First-principles data

monoclinic CaCoGe (space group C2/m), at 6 GPa
functional: PET-OMAD-S (machine-learned potential)
K0: 83 GPa

V4C2GaSn (space group P-6m2)
functional: GGA-PBEsol
K0: 181 GPa